First-principles data

compound & symmetry & method & result \\
\hline
MgZnTe2 & R3m & PBEsol & formation energy -0.59 eV/atom \\
O5 Ti1 W1 & No. 107 & PBE & lowest optical phonon at the zone centre (negative if imaginary) -178.7 cm⁻¹ \\